An O atom (bonded to 3 Ga at 1.84 to 2.01 Å) in Ga-Zn-O in the amorphous phase (Ga:Zn at. ratio 1:1) (defect-free, quenched sample 2) was studied in r2SCAN meta-GGA (remark: such values missed their lab check; a learned potential made the glass), where its ¹⁷O quadrupolar coupling constant C_Q equals 5.96 MHz and its EFG asymmetry parameter η equals 0.24. a short-circuited Mo(110)/Hf0.5Zr0.5O2(001)/Mo(110) capacitor with a polar Pca2_1 film (8 cation planes thick, ordered alloy, bcc Mo strained to fit the film, abrupt single-domain model, polarization counted from cubic fluorite, with Nb in place of all the outermost cations and 1/2 O added for each outermost cation at its top interface, polarized toward the top interface) was studied in TASK on r²SCAN+rVV10 geometries (remark: the same calculation in HSE06 missed its lab check), where its electron SBH at the interface on the tail side of the polarization vector equals 1.99 eV, its electron barrier Φ_e at the interface with positive bound polarization charge equals 2.01 eV, its hole barrier height for polarization directed away from the interface equals 3.34 eV and its hole barrier height for polarization directed toward the interface equals 3.32 eV. substitutional Zr_Hf defect at the (010) 180° domain wall of Pca2_1 Hf0.5Zr0.5O2 (with the tetragonal pattern kept and the polar layers in register, cations ordered in planes that alternate along c, at -2% biaxial strain across the polar axis, charge 0, defect at (0, 0, 0) of the non-polar parent's cell, one defect per 53 Å² of wall) was studied in PBEsol on r²SCAN+rVV10 geometries (remark: not checked against measurements), where its E_b to the domain wall (positive if attractive) equals 0.066 eV and its absolute domain-to-domain energy difference of the defect equals 0.000 eV. Within r2SCAN meta-GGA, the metal atom (of those within 4 Å) whose 1s level changes most at interstitial H (charge +1) in amorphous phase of In-Ga-Zn-O with 1:4:1 cation stoichiometry (remark: such values missed their lab check; a learned potential made the glass; some sites include a lasting rearrangement of the glass) is found to have an average absolute value of e²qQ/h (C_Q) for ⁷¹Ga at 7 such sites occupied by gallium of 19.0 MHz, a lower end of the range of unsigned ⁷¹Ga quadrupole couplings C_Q at 7 such gallium sites of 10.4 MHz, a maximum absolute ⁷¹Ga quadrupolar coupling constant C_Q among 7 sites where that atom is Ga of 26.6 MHz and a 1σ variability of the ⁷¹Ga QCC magnitude (C_Q) among 7 Ga sites of 5.2 MHz. (cyclopentadienyl)tris(dimethylamido)hafnium adsorbed on a full inhibitor layer of 1,2,4-triazole (bound by triazole + OH* → C2H2N3* + H2O; 3.4 per nm²), less one molecule per cell, on amorphous SiO2 with 4.1 OH per nm² (1.45 nm² cell, gas at 10 Pa) was studied in transition-state theory on optB88-vdW//r²SCAN+rVV10 (remark: not checked against measurements; one patch of a glass that a learned potential made; the slab has a lower form; with estimated vibrations), where its log10 of the equilibrium site occupancy (fraction of sites) by the intact molecule at 250 °C, neglecting reactions equals -4.7. the gas-phase reaction HfEt(NMe2)3 → Hf(NMe2)3 + Et was studied in PBE0-D3(BJ) (remark: not checked against measurements), where its bond dissociation enthalpy, ΔH_298 equals 295.8 kJ/mol and its ΔS of reaction at T = 298 K and p = 1 bar equals 181 J/(mol K). Within HSE06 ΔSCF, an O atom (bonded to 2 Si at 1.59 to 1.65 Å with an angle of 157°; 2.5 Å from the defect's centre; at the Si/SiO2 interface at the channel's upper face) at interstitial H (charge +1; 0.7 Å into the Si from the Si/SiO2 interface at the channel's upper face) in a stack of HfO2-on-SiO2 dielectric stack on the (001) surface of silicon (remark: atoms' shifts narrowly missed their lab check; one small model of the interface) is found to have an E_B(O 1s) − mean E_B(O 1s, interior of defect-free a-SiO2 on the upper channel face) of -0.13 eV. Within transition-state theory on optB88-vdW//r²SCAN+rVV10, the reaction O-H* + AlMe2(OiPr) → O-AlMe(OiPr)* + CH4 (AlMe2(OiPr) = isopropoxodimethylaluminium) at a full inhibitor layer of acetylacetone (enol) (bound by Hacac + OH* → C5H7O2* + H2O; 3.6 per nm²), less one molecule per cell, on amorphous Al2O3 with 7.2×10¹⁴ OH/cm² (1.11 nm² cell, gas at 10 Pa) (remark: not checked against measurements; one patch of a glass that a learned potential made; the slab has a lower form; with estimated vibrations) is found to have a log10 of the site-normalized net reaction rate in s⁻¹ at 150 °C, with competing channels neglected of 1.8, a log10 of the site-normalized net reaction rate in s⁻¹ at 250 °C, with competing channels neglected of 1.0 and a log10 of the site-normalized net reaction rate in s⁻¹ at 350 °C, with competing channels neglected of 0.5. Within LAK on r²SCAN geometries, an O atom (bonded to 1 In, 1 Ga and 1 Zn; 2.90 Å from the defect) at an O vacancy holding one H (charge +1; as H on metal; the missing O was bonded to 2 In and 2 Ga; nearest metals Ga at 2.1 Å, In at 2.2 Å, In at 2.2 Å, Ga at 2.4 Å and In at 3.5 Å) in amorphous phase of In-Ga-Zn-O with 3:2:1 cation stoichiometry (remark: such values missed their lab check; a learned potential made the glass) is found to have a ¹⁷O quadrupolar coupling constant C_Q of 4.30 MHz. Within harmonic transition-state theory on RPBE//rev-vdW-DF2, the surface reaction SiH3SiH2SiH2_ads → SiH2SiH2_ads + SiH3_ads at the Co/Si-terminated (100) surface of CoSi is found to have a common logarithm of the rate constant of the back reaction in s⁻¹ per site, at 300 °C and unit coverages of 9.9. Within harmonic transition-state theory on r²SCAN+rVV10//rev-vdW-DF2, breakdown of CCHCHCCCHC already adsorbed on iridium (211) into CHCHCCCHC* and adsorbed C (remark: the same calculation in rev-vdW-DF2 missed its lab check on barriers) is found to have a decadic logarithm of the forward rate coefficient in s⁻¹ at 200 °C of 1.5, a decadic logarithm of the forward rate coefficient in s⁻¹ at 300 °C of 3.5, a decadic logarithm of the forward rate coefficient in s⁻¹ at 400 °C of 4.9 and a common logarithm of the rate constant of the back reaction in s⁻¹ per site, at 300 °C and unit coverages of -2.0. LiPt [P-6m2] was studied in r²SCAN + Boltzmann transport with electron-phonon scattering (remark: this method missed its lab check), where its electron-phonon resistivity at 295 K along [100] equals 3.31 uOhm cm, its ρ_ph along the c axis at 295 K equals 11.4 uOhm cm, its phonon-limited ρ (295 K, from direction-averaged σ) equals 4.33 uOhm cm and its electron mean free path λ at 295 K, from the ρλ product and the phonon-limited resistivity equals 24.1 nm. The A-type step on the (111) surface of NiSi2 (fluorite structure, unreconstructed, terrace ending in a whole Si-Ni-Si layer, one layer high, from the vicinal (112) surface with terraces 8.8 Å wide, lowest-energy edge termination in PBEsol at midway chemical potentials, whose least coordinated atom is Si with 5 neighbours, stoichiometric) was studied in DFT (PBEsol) (remark: the same calculation in r2SCAN+rVV10 missed its lab check), where its E_step per period along the step equals 805 meV and its step line energy equals 211.2 meV/Å. An H atom (of a hydroxyl; nearest O at 0.973 and 2.14 Å; its O has Ga at 1.89 Å (which has 4 O), Zn at 2.02 Å (4 O)) at interstitial H (charge +1; as a hydroxyl; nearest metals Ga at 2.4 Å, Zn at 2.5 Å, Ga at 2.7 Å, Ga at 3.4 Å and Zn at 3.5 Å) in low-density amorphous structure of InGaZnO4 at 5.24 grams per cubic centimetre was studied in HSE06 on r²SCAN geometries (remark: such values missed their lab check, which had only other elements; a learned potential made the glass), where its electric quadrupole coupling constant C_Q of the ²H nucleus equals 0.276 MHz and its EFG asymmetry parameter η equals 0.06. Within PBEsol on r²SCAN geometries, a Si dopant on a C site in CW [P-6m2] (remark: not checked against measurements) is found to have a Si impurity formation energy, referenced to bulk Si and diamond of 3.45 eV. The reaction Si-O + H2O → Si-OH + H-O of one molecule with one Si-O bond in non-crystalline silicon oxycarbide containing 9 atom % C but no H (simulation cell Si42C10O64) (at one 1.61 Å bond picked as typical, with the attacked Si bonded to 4 O, and the leaving O to 2 Si at an angle of 129° to the bond) was studied in transition-state theory on r²SCAN+rVV10 (remark: not checked against measurements; the glass is a bond-switching model; may be several orders of magnitude too high; the attacked bond doesn't fully break; no tunnelling or back reaction), where its log10(k/s⁻¹) at 25 °C, with the molecule already next to the bond equals -17.0 and its base-10 logarithm of the per-bond reaction rate in s⁻¹ under equilibrium with the gas phase (p = 1 bar, T = 25 °C) equals -17.1.